First-principles data

Task: estimate the r²SCAN+rVV10 on rescaled r²SCAN geometries result for the O$_{\mathrm{i}}$ defect in Ni$_3$Si (trinickel silicide) (Pm$\bar{3}$m) (under 1 bar of O2, if no compound forms) (remark: not checked against measurements).
Answer: log10 of the equilibrium concentration of dissolved O in atoms per host atom at 100 °C -17.9, log10 of the equilibrium concentration of dissolved O in atoms per host atom at 400 °C -12.0 and log10 of the equilibrium concentration of dissolved O in atoms per host atom at 800 °C -9.3

Task: estimate the ωB97M-V/SMD//B3LYP-D4 with 12 explicit outer waters and a learned potential's vibrations result for the aqueous conversion of [Ca(C4H4O6)(H2O)5] (dodecahedral, singlet, ligand bound by 2 alcohol OH and 1 carboxyl O, protonated at coordinated alcohol O ×2) to [Ca(C4H4O6)(H2O)6] (dodecahedral, singlet, ligand bound by 2 carboxyl O, protonated at alcohol O ×2) (balanced by liquid water; ligand, in any protonation state: L-tartrate) (remark: not checked against measurements; unsure by about 10 kJ/mol).
Answer: ΔG° at 25 °C 22.0 kJ mol⁻¹